First-principles data

Calculations on a 2D form of LaBr2 (isotropic in-plane strain of +1%) with r²SCAN+D3(BJ) yield a DOS near EF (about ±0.2 eV) of 1.515 states/eV per atom.
With r²SCAN, we obtain for ordered IrSi0.25Ge0.75 (space group Pm) (constrained to the Ni4SiGe3 lattice) a DOS near EF (about ±0.2 eV) of 0.477 states/eV per atom.
With PW91, we obtain for ordered Cs0.75Rb0.25 (space group Fm-3m) ((111) biaxial strain, ε∥ = +2%, ε⊥ = 0) a DOS near EF (about ±0.2 eV) of 0.727 states/eV per atom and an average electron speed at the Fermi level of 6.043 10⁵ m/s.
With GGA-PBEsol, we obtain for PbGa4 (space group P4/nbm) a DOS near EF (about ±0.2 eV) of 0.450 states/eV per atom.
Calculations on L11 NiCu with GGA-PBEsol yield a DOS near EF (about ±0.2 eV) of 0.871 states/eV per atom and an average electron speed at the Fermi level of 3.460 10⁵ m/s.
With LAK, we obtain for Ta2MoN3 (space group P-6) a DOS near EF (about ±0.2 eV) of 0.408 states/eV per atom.
With GGA-PBEsol, we obtain for PbSi3C2Ge2 (space group Cm) a DOS near EF (about ±0.2 eV) of 0.241 states/eV per atom.
With LDA, we obtain for MgZn (space group Pm-3m) (at 7.5 GPa) a DOS near EF (about ±0.2 eV) of 0.296 states/eV per atom and an average electron speed at the Fermi level of 12.80 10⁵ m/s.